| compound | case | theory | remark | transition level above valence band of monoclinic HfO2 (+2/+1) [eV] |
|---|---|---|---|---|
| O vacancy near the interface of monoclinic HfO2(001) on amorphous SiO2 | 3.4 Å into the monoclinic HfO2 from interface 1, at a site bonded to 3 Hf | DFT (r2SCAN) | one site in one model; a metastable level in HSE06; the defect moves or rebonds away from this site; a nearby site is lower; a lower state of another sort isn't counted; the same calculation in HSE06 missed its lab check | 3.99 |